DFT results

With r2SCANh, we obtain for a neutral selenium-site vacancy (6-fold site) in BaCaZnSe₃ (space group Cmcm, #63) (36-atom cell) a calculated largest E_g near the Fermi energy of 2.437 eV and a calculated occupied-unoccupied gap of 2.437 eV. With PET-MAD-S 1.6 (machine-learned potential), we obtain for K3Ag5F8 (space group Amm2) (remark: doubtful: the cell and its end members may not have kept one structure) a ΔH_mix relative to AgF (P63/mmc) and KF (P63/mmc) of 43.08 meV/atom. Calculations on theta-Al₂Cu with DFT (PBEsol) yield a N(E) within ~0.4 eV of E_F of 0.342 states/eV per atom. Calculations on Zr₃PdAu₂Zn₃ (space group P6̄2m, #189) with MACE-MPA-0 (machine-learned potential) yield a lowest zone-center optical phonon frequency (negative if imaginary) of 70.96 cm^-1. With DFT (PBEsol), we obtain for a neutral lanthanum-site vacancy in LaFe₂ (space group Fd3̄m, #227) (24-atom cell) (remark: doubtful) a net μ_spin per cell of 29.25 μ_B. With hybrid DFT (HSE06), we obtain for the (010) surface plane of Ba₃Ga₂Ge₂ (space group Immm, #71) (5.0 Å film) (remark: doubtful: it includes the strain energy of another functional's geometry) a surface formation energy of 0.66 J/m2. With GFN1-xTB (tight binding), we obtain for a boron dopant on a carbon site (site 2 of 2) in Si₇C (space group Cm, #8) (1 in 4) a N(E) within ~0.4 eV of E_F of 0.162 states/eV per atom. With r2SCAN+D3(BJ), we obtain for CaPd₂PAs (space group I4mm, #107) a cell volume per atom of 17.4 Å³ per atom.